Simulation summary

- Cu (copper) (Fm-3m, No. 225), interstitial B paired with W substituting for Cu, 108-site cell, d<sub>pair</sub> = 2.04 Å, 4 host neighbors in common, CN(B–Cu) = 5: r2SCAN change in the relaxation volume on pairing 1.1 Å³, largest displacement of a host atom 0.27 Å, Bader charge of W 0.62 e, shortest W-Cu distance 2.54 Å, displacement of W off the lattice site 0.11 Å, Bader charge of B -0.41 e